Calculations on a Sr$_{Ba}$ center in rhombohedral barium osmium fluoride (BaOsF$_6$) (R$\bar{3}$m, No. 166) (1 in 4) with DFT (PBEsol) yield a net spin magnetic moment per cell of 8 μ_B and a largest local magnetic moment (spin contribution) of 1.149 μ_B.